{"compound": "Si3N4 (amorphous, 4.3 NH2 + 4.3 NH per nm²)", "system": "surface N atom (bonded to 2 H and Si; accepting an H bond from N, donating an H bond to N; 1.0 Å below the surface's top heavy atom; one of 5 alike)", "method": "PBEsol ΔSCF on r2SCAN+rVV10 geometries", "remark": "its lab check passed, but had no case like this; one small patch, and a learned potential made the glass; the surface is metastable, as it has a lower form", "EB(N 1s) (E_vac = 0, calibrated to one experimental line) [eV]": 402.52, "ΔBE(N 1s) vs. the substrate peak [eV]": 1.36}
{"compound": "amorphous SiO2 with 4.1 Si-CH3 per nm²", "system": "N atom (in a molecule with no bond to the surface; bonded to 2 C and Zr; one of 3 alike) of intact adsorbed ZrCp(NMe2)3, coverage 0.69 per nm²", "method": "HSE06 ΔSCF on r2SCAN+rVV10 geometries", "remark": "its lab check passed, but had no case like this; one small patch, and a learned potential made the glass", "N 1s binding energy (referenced to the vacuum level of the adsorbate-free surface, calibrated to one measured line) [eV]": 402.07}